Computed values

calcium niobium boride (CaNbB$_4$) in P6/mmm | PBEsol | magnetic moment 0.00 Bohr magnetons per atom
Bi$_{24}$TcAs$_7$S$_{48}$ in P1 | HSE06 | calculated energy band gap 1.25 eV
ZrGa intermetallic in Pnma, (210) surface | RPBE | DFT-RPBE adsorption energy E$_{ads}$ of H -0.614 eV
lanthanum nickel silicide (LaNi$_2$Si$_2$) in I4/mmm | PBEsol | modulus of elasticity in shear 64 GPa | Young's modulus (Y) 165 GPa